Q: What does DFT-PBEsol give for ZnSiN2 in P3m1 (+1% biaxial strain in the (0001) plane)?
A: The lattice strain Δd/d0 of the (0001) planes is -0.457 %.

Task: estimate the DFT-PBEsol result for delafossite AgInO2 in R-3m (+0.5% biaxial strain in the (0001) plane).
Answer: lattice strain Δd/d0 of the (0001) planes -0.282 %

Q: What does DFT (r2SCAN) give for dibarium nitride (Ba2N) in #166 ((0001) in-plane biaxial strain of -2.4%)?
A: The lattice strain Δd/d0 of the (0001) planes is 0.756 %.

Task: estimate the DFT-PBEsol result for ordered Ga0.5Al0.5N in #156 ((0001) in-plane biaxial strain of +2.4%).
Answer: lattice strain Δd/d0 of the (0001) planes -1.258 %

Task: estimate the DFT (r2SCAN) result for calcium cyanamide (CaCN2) in #166 ((0001) in-plane biaxial strain of +0.8%).
Answer: lattice strain Δd/d0 of the (0001) planes -0.417 %

Task: estimate the DFT-PBEsol result for ScAlN2 in P3m1 (+2.4% biaxial strain in the (0001) plane).
Answer: lattice strain Δd/d0 of the (0001) planes -4.559 %

Task: estimate the DFT-PBEsol result for hexagonal close-packed rhenium ((0001) in-plane biaxial strain of -1.2%).
Answer: lattice strain Δd/d0 of the (0001) planes 0.735 %

Q: What does DFT (r2SCAN) give for Ge3Si in P3m1 (-1.5% biaxial strain in the (0001) plane)?
A: The lattice strain Δd/d0 of the (0001) planes is 0.387 %.

Q: What does DFT-PBEsol give for ordered In0.5Al0.5P0.5As0.5 in #156 ((0001) in-plane biaxial strain of +2.4%)?
A: The lattice strain Δd/d0 of the (0001) planes is -1.179 %.

Q: What does DFT-PBEsol give for 2H-silicon carbide in #186 ((0001) in-plane biaxial strain of +1.5%)?
A: The lattice strain Δd/d0 of the (0001) planes is -0.294 %.

Task: estimate the DFT-PBEsol result for NaInSe2 in R-3m (+2.4% biaxial strain in the (0001) plane).
Answer: lattice strain Δd/d0 of the (0001) planes -1.790 %

Q: What does DFT-PBEsol give for InAlN2 in R3m (-1.6% biaxial strain in the (0001) plane)?
A: The lattice strain Δd/d0 of the (0001) planes is 0.827 %.

Task: estimate the DFT (r2SCAN) result for Ta2NbN3 in R32 (+1.2% biaxial strain in the (0001) plane).
Answer: lattice strain Δd/d0 of the (0001) planes -0.400 %

Task: estimate the DFT-PBEsol result for osmium (Os) in #194 ((0001) in-plane biaxial strain of -0.8%).
Answer: lattice strain Δd/d0 of the (0001) planes 0.362 %

Q: What does DFT-PBEsol give for α-copper gallium oxide ((0001) in-plane biaxial strain of +2%)?
A: The lattice strain Δd/d0 of the (0001) planes is -0.863 %.

Task: estimate the PBE+D3(BJ) result for Janus SnSSe in P3m1 (+2% biaxial strain in the (0001) plane).
Answer: lattice strain Δd/d0 of the (0001) planes -2.137 %